DFT results

With PBEsol, we obtain for AuAsF<sub>4</sub> in No. 31 (at the lattice parameters of AgAsF<sub>4</sub>) a computed minimum direct band gap of 1.259 eV.

With LDA, we obtain for TaPd<sub>2</sub>Au in No. 166 a near-Fermi-level density of states (DOS, window half-width ≈ 0.2 eV) of 0.671 states/eV per atom and an average electron speed at the Fermi level of 5.480 10⁵ m/s.